At the DFT-PBE level, the (11-20) surface of Ga2AsSb [P3m1] (6.3 Å film) shows an electron affinity χ of 4.47 eV.

According to DFT-PBE, the InN2Sc(11-20) surface [R-3m] (6.5 Å film) has an electron affinity χ of 3.69 eV.

At the DFT-PBE level, the chalcopyrite AlCuS2(110) surface [I-42d] (3.8 Å film) shows an electron affinity χ of 3.32 eV.

According to DFT-PBE, a sheet of Sn3S2Se4 has an electron affinity χ of 5.24 eV.